Calculated properties

Task: estimate the r2SCAN+rVV10 result for perovskite-phase CaTiO3 with La occupying 1 of the Ca sites and Al occupying 1 of the Ti sites in 8 formula units (single quasi-random supercell, zero stress) (remark: not checked against measurements).
Answer: energy with respect to 0.875 CaTiO3 + 0.125 LaAlO3 in their perovskite phases 33.3 meV per formula unit